Calculated properties

CoTa4Ti5 (#123) | MACE-MPA-0 (machine-learned potential) | average volume per atom 16.7 Å3/atom
HgS (#136) | Stillinger-Weber (force field) | total-energy difference E − E_R3m 89.21 meV/atom
ordered GaTe0.625Se0.375 (#6), Pm order with 47% unlike pairs | PBEsol+D3(BJ) (remark: doubtful: the result may owe much to the strain of another method's geometry) | computed energy gap 0.51 eV
CuInCsSe2 (#67) | GAM (remark: doubtful: it includes the strain energy of another functional's geometry) | E_f -0.23 eV per atom
AlZnNd (#189) | PET-OMat-S (machine-learned potential) | polycrystalline shear modulus in the Voigt-Reuss-Hill approximation 32.10 GPa | modulus of elasticity (Hill average) 82.50 GPa | elastic constant C11 95.03 GPa | elastic constant C12 40.42 GPa | elastic constant C13 53.06 GPa | elastic constant C33 93.68 GPa
C16H10ZnN4S4 (#5), +2% biaxial strain in the (010) plane | MACE-MPA-0+D3(BJ) (machine-learned potential) | elastic strain energy 0.518 meV/atom | average in-plane stress (tensile positive) 0.298 GPa
Mo3Zr (#225), on the lattice of TiMo3 | EAM (force field) | longitudinal sound velocity v_l (polycrystalline) 6.552 km/s | polycrystalline transverse sound velocity 3.317 km/s | Debye temperature (elastic) 439.0 K
In3PAs2 (#44), -1.6% biaxial strain in the (001) plane | r2SCAN meta-GGA | elastic strain energy 3.868 meV/atom | average in-plane stress (tensile positive) -1.413 GPa